Computed values

1. WZrS₄ [P6̄m2], neutral Wᵢ, periodic cell with 24 atoms: vdW-DF mean density of states in a window of roughly ±0.4 eV centred on EF 0.294 states/eV per atom
2. NbTa₃O₈ [P2/m]: DFT (PBE) mean density of states in a window of roughly ±0.4 eV centred on EF 0.426 states/eV per atom